First-principles data

crystal  space group  case  functional  remark  result  experiment
TaNb6In  Pm-3  neutral Nb-on-Ta antisite, 32-atom cell  SOGGA  -  electronic density of states near the Fermi level (within about 0.4 eV) 0.991 states/eV per atom  -
Ba₂CrO₃F  P4/nmm, tetragonal  (100) surface, 9.8 Å thick film  GGA-PBEsol  doubtful: the gap is so narrow that the bands may be crossed or inverted  theoretical energy gap 0.10 eV  -
TiCo  Cmcm, orthorhombic  -  r2SCAN meta-GGA  -  theoretical energy gap 0.00 eV  TiCo (Pm-3m): band gap 0 eV (a metal, no gap)
FePtCu₂  I4̄m2, tetragonal  (100) surface, 7.4 Å thick film  vdW-DF-C09  -  total magnetic moment per atom 0.84 μB per atom  -
Y₂Sc₄InN₇  Imm2, orthorhombic  -  r2SCAN meta-GGA  -  theoretical largest spacing between adjacent energy levels near the Fermi level 0.803 eV; theoretical electronic gap between occupied and empty levels 0.803 eV  -
Mn₃Pt  Pm3̄m, cubic  lithium dopant on a manganese site, 1/24 substitution  r2SCAN meta-GGA  doubtful: the cells may be in different spin or electronic states, so their differences needn't come from the stated change  M_tot per cell 81.27 Bohr magnetons  -
Ag₅Cu₂  R3̄m, rhombohedral  -  r²SCAN+SOC  -  theoretical energy gap 0.00 eV  -
Pt₃ZnSb₂  Cmcm, orthorhombic  -  BLYP  doubtful: it includes the strain energy of another functional's geometry  formation enthalpy -0.37 eV/atom  -
ScTiPd2  P4/mmm  neutral Pd vacancy, 32-atom cell, from the pure elements  HSE06 hybrid DFT  doubtful: it includes the strain energy of another functional's geometry  defect formation enthalpy ΔH_f 2.36 eV  -
Hf₂O  -  (001)-oriented slab, ~8 Å thick, outermost Hf replaced by Zr  r2SCAN meta-GGA  -  electronic density of states near the Fermi level (within about 0.2 eV) 0.681 states/eV per atom  -
Cd4HgSeTe4  Cm  (010) surface, 4.5 Å film  r2SCAN meta-GGA  -  electron affinity 3.43 eV  -
RuGa  P4/mmm  neutral Ga vacancy, under -1.5% of biaxial strain in the (001) plane, 32-atom cell  SOGGA11  -  electronic density of states near the Fermi level (within about 0.4 eV) 0.936 states/eV per atom  -
ScHfSb  P4/nmm, tetragonal  neutral scandium interstitial, 24-atom host supercell, chemical potentials taken from the elemental phases  r²SCAN+SOC  -  defect formation enthalpy ΔH_f 3.09 eV  -
Co21Ga2B6  Fm-3m  P substituting for B, 1 in 6  optPBE-vdW  -  electronic density of states near the Fermi level (within about 0.4 eV) 1.173 states/eV per atom; spin polarization near the Fermi level -38.88 %; M_tot per cell 18.92 Bohr magnetons; maximum local spin moment 1.608 Bohr magnetons  -
half-Heusler LuPtSb  -  gold dopant on a platinum site, 1/8 substitution  HSE06 hybrid DFT  -  theoretical largest spacing between adjacent energy levels near the Fermi level 0.220 eV; theoretical electronic gap between occupied and empty levels 0.000 eV  -
BeCdSe₂  Pna2₁, orthorhombic  iodine dopant on a selenium site (site 1 of 2), 1/16 substitution  r2SCAN meta-GGA  -  a 6.776 angstrom; lattice constant b 8.130 angstrom; c-axis length 6.619 angstrom; average distance from the dopant site to its 2 nearest neighbors 2.576 angstrom; atomic volume change ΔΩ/Ω_0 2.525 %  -
Ga₈RhSe₇  Pm, monoclinic  intermediate pair  r²SCAN+D3(BJ)  -  pairwise interaction energy ΔE_int (positive = repulsive) -0.262 eV  -
Sr2CuWO6  I4/m  -  HSE06 hybrid DFT  -  total magnetic moment per atom 0.10 μB per atom  -
Sc₆IrAg₅  Immm, orthorhombic  magnesium dopant on a silver site (site 1 of 3), 1/10 substitution  HSE12s  -  electronic density of states near the Fermi level (within about 0.4 eV) 0.583 states/eV per atom  -
NbCo₂Ni  R3̄m, rhombohedral  (0001) surface, 12.3 Å thick film  vdW-DF2  doubtful: it includes the strain energy of another functional's geometry  E_surf 2.13 J/m^2  -
perovskite SrHfS₃  -  -  r2SCAN meta-GGA  -  average volume per atom 23.3 Å³ per atom  -
Ag₈As  I4/mmm, tetragonal  zinc dopant on a silver site (next to 11 Ag and 1 As), 1/24 substitution  r2SCAN meta-GGA  -  a 8.718 angstrom; c-axis length 4.110 angstrom; average distance from the dopant site to its 12 nearest neighbors 2.877 angstrom; atomic volume change ΔΩ/Ω_0 -0.652 %  -
ScCu₄P₂  R3̄m, rhombohedral  -  GGA-PBEsol  -  electronic density of states near the Fermi level (within about 0.2 eV) 0.190 states/eV per atom; G_VRH 49.31 GPa; aggregate Young's modulus Y (VRH) 132.4 GPa; elastic tensor component C11 255.8 GPa; elastic tensor component C12 132.2 GPa; elastic tensor component C13 74.76 GPa  -
Ba₂AuCu  R3m, rhombohedral  -  SevenNet-0 (machine-learned potential)  -  average volume per atom 40.1 Å³ per atom  -
RuCo2Ni3Al6  Pmm2  neutral Ni vacancy (next to 8 Al, 2 Co, 3 Ni and 1 Ru), 24-atom cell  r2SCAN meta-GGA  -  electronic density of states near the Fermi level (within about 0.4 eV) 0.374 states/eV per atom; spin polarization near the Fermi level 8.37 %  -
Sc₂In₃AlN₆  P31m, trigonal  -  DSH  -  theoretical largest spacing between adjacent energy levels near the Fermi level 2.705 eV; theoretical electronic gap between occupied and empty levels 2.705 eV  -
PbN₃Br  Pnma, orthorhombic  -  GGA-PBEsol  -  formation enthalpy -0.07 eV/atom  -
Hf₅Ru₄Co  P4/mmm, tetragonal  (101) surface, 9.4 Å thick film  r²SCAN+rVV10  -  E_surf 3.10 J/m^2  -
VCoSi  P6₃mc, hexagonal  zirconium dopant on a vanadium site, 1/12 substitution  r2SCAN meta-GGA  -  a 3.854 angstrom; c-axis length 5.790 angstrom; average distance from the dopant site to its 14 nearest neighbors 2.767 angstrom; atomic volume change ΔΩ/Ω_0 2.213 %  -
Ti2W2C3  R3m  Nb substituting for Ti (3-fold site), 1 in 8  HSE06 hybrid DFT  -  electronic density of states near the Fermi level (within about 0.4 eV) 0.278 states/eV per atom  -
Pd₃Cd  Pm3̄m, cubic  -  GGA-PBEsol  -  average volume per atom 15.5 Å³ per atom  -
Co₃Ag₄Cu₅  P3m1, trigonal  -  TM  -  electronic density of states near the Fermi level (within about 0.4 eV) 0.530 states/eV per atom; spin polarization near the Fermi level -43.23 %; maximum local spin moment 1.811 Bohr magnetons  -